## NaSrNiGa in Cmcm
r2SCAN results
volume per atom: 29 A^3/atom

## corderoite (Hg3S2Cl2)
DD-RSH-CAM with spin-orbit coupling results
offset of the lowest direct gap above the band gap calculated with DD-RSH-CAM: 0.01 eV